| compound | space group | theory | remark | magnetic moment per atom [μ_B/atom] |
|---|---|---|---|---|
| N$_{2}$ScTi$_{3}$ | P6$_{3}$/mmc | r²SCAN | - | 0.00 |
| BaC$_{9}$O$_{6}$Zr$_{12}$ | C2/m | r²SCAN | - | 0.00 |
| TaW$_{7}$ | Im$\bar{3}$m | r²SCAN+rVV10 | - | 0.00 |
| AcO$_{4}$Ta | P2/c | r²SCAN+rVV10 | - | 0.00 |
| Au$_{2}$GaMg | P6$_{3}$/mmc | r²SCAN | - | 0.00 |
| CoGe$_{2}$Li | Fm$\bar{3}$m | r²SCAN | - | 0.00 |
| Hf$_{3}$N$_{4}$ | P$\bar{1}$ | PBEsol | - | 0.00 |
| K$_{2}$O$_{5}$Si$_{2}$ | I4/m | r²SCAN | - | 0.00 |
| Ba$_{3}$HfO$_{5}$ | P3$_{1}$21 | HSE06 | - | 0.00 |
| Ru2MnIn | Fm-3m | r²SCAN | - | 0.00 |
| Hf$_{5}$N$_{4}$Sc | C2/m | r²SCAN | - | 0.00 |
| In$_{2}$S$_{3}$SeTl$_{2}$ | Fmm2 | r²SCAN+rVV10 | - | 0.00 |
| AuPt$_{7}$Zr$_{2}$ | Amm2 | PBEsol | - | 0.00 |
| SiO2 | R-3 | r²SCAN | - | 0.00 |
| Nb$_{2}$Re$_{3}$Ta | Cmmm | r²SCAN | - | 0.00 |
| Mn7Co | Im-3m | r²SCAN | - | 0.71 |
| Zr2Nb2C3 | C2/m | r²SCAN | - | 0.00 |
| Hg$_{7}$LiMg$_{7}$S$_{8}$Se$_{8}$Tc | Pm | r²SCANh | - | 0.00 |
| GaHgO$_{2}$ | C2/m | r²SCAN | - | 0.00 |
| AlB$_{4}$HN$_{4}$O$_{6}$Si$_{2}$ | P$\bar{1}$ | HSEsol | - | 0.00 |
| AuN2Ti3 | P6_3/mmc | r²SCAN | - | 0.00 |
| FeLi$_{3}$Mg$_{2}$O$_{6}$ | C2/m | r²SCAN+U | the magnetic order is undecided | 0.25 |
| AcLa$_{3}$O$_{14}$Ti$_{4}$ | R$\bar{3}$m | r²SCAN+U | - | 0.00 |
| CNZr$_{2}$ | I4$_{1}$/amd | r²SCAN | - | 0.00 |